First-principles data

Crystal	System	Theory	Remark	Result
baddeleyite (O2Zr)	Hf_{Zr}-Ti_{Zr} complex, charge -2, spin 1, about C1 symmetry, nucleus: Zr with 7 O at 1.98 to 2.32 Å, 3.93 Å from the atom with the most spin	DD-PBE0 on HSE06 geometries	hardly checked against measurements for such a metal; the isotropic part lacks core polarization	Zr-91 spin-dipolar hyperfine constant A_dip (A∥ = A_iso + 2A_dip) 0.40 MHz
non-crystalline Ti60C15N25	melt-quenched, atoms at rest	r2SCAN + Kubo-Greenwood on PBEsol geometries	this method missed its lab check on glasses; some light atoms bonded to each other; not fully relaxed; a learned potential made the glass	residual electrical resistivity ρ_res 234 micro-ohm cm